Computed values

InGaZnO<sub>4</sub> in the amorphous phase, Zn atom (neighbours O at 2.00, 2.12, 2.14 and 2.15 Å; H at 1.72 Å; nearest metal In at 3.07 Å; 1.72 Å from the defect) at an O vacancy holding two H (charge +2; as one H on metal and a hydroxyl; the missing O was bonded to 2 Ga and 1 Zn; nearest metals Ga at 2.0 Å, Zn at 2.1 Å, Ga at 2.5 Å, Ga at 3.1 Å and In at 3.4 Å) by HSE06 on r²SCAN geometries (remark: such values missed their lab check; a learned potential made the glass) => ⁶⁷Zn C_Q 17.8 MHz, quadrupolar asymmetry parameter η<sub>Q</sub> 0.71